| compound | space group | system | method | remark | net magnetic moment [μB per atom] |
|---|---|---|---|---|---|
| NaCrO2 | C2/m | - | r2SCAN+rVV10 | - | 0.00 |
| MnPdFe2 | P3m1, No. 156 | -1% biaxial strain in the (0001) plane | r²SCAN | not the ground state | 2.31 |
| Ni2Cu2N | P4/mmm | +0.8% uniaxial strain along [110] | PBE | - | 0.08 |
| HgAuNi6 | P-6m2, No. 187 | +1.5% biaxial strain in the (11-20) plane | PBEsol | - | 0.30 |
| Ca2FeMoBi4 | P-4m2 | at 1.5 GPa | PBEsol | - | 0.30 |
| Ni5Co3B4 | Amm2, No. 38 | -2% biaxial strain in the (001) plane | PBE | - | 0.18 |
| ZrEuO2S | P4/mmm, No. 123 | - | PBEsol | - | 1.40 |
| NiInBr3 | Pnma, No. 62 | - | PBE | - | 0.40 |